Calculated properties

formula & functional & remark & result \\
\hline
4H-SiC covered by amorphous Si$_{x}$Hf$_{1-x}$O$_{2}$ (x = 0.6) & dielectric-dependent PBE0 & a learned potential made the glass & computed insulator gap 7.980 eV \\
Zr5Si3 on Si(110), with segregated F & r2SCAN meta-GGA & - & interface energy -0.58 J/m² \\